Compound	Symmetry	Method	Remark	Mixing energy relative to FeB and CoB in the Pnma structure [meV/atom]
FeCoB$_{2}$	#26	r2SCAN	doubtful: it includes the strain energy of another functional's geometry	22.53